Calculated properties

According to r2SCAN, Y3RuGa3Si2 in No. 189 has an ε2 at 0.5 eV excluding the intraband (Drude) term of 15, an ε2 at 0.75 eV excluding the intraband (Drude) term of 21, an ε2 at 1 eV excluding the intraband (Drude) term of 18, an ε2 at 1.25 eV excluding the intraband (Drude) term of 21, an ε2 at 1.5 eV excluding the intraband (Drude) term of 21 and an ε2 at 2 eV excluding the intraband (Drude) term of 18.